Simulation summary

[DFT-r2SCAN] AgZrO3 (silver zirconium oxide) (space group P21, No. 4): calculated VBM–CBM gap = 0.00 eV
[DFT-HSE06] Zn4SbAsI2 (space group I-4, No. 82): calculated VBM–CBM gap = 2.00 eV